Simulation summary

formula  symmetry  system  functional  N(E) within ~0.2 eV of EF [states/eV per atom]
HfZrMo2N4  P4/mmm  on the lattice of HfZrTi2N4  DFT (LDA)  0.632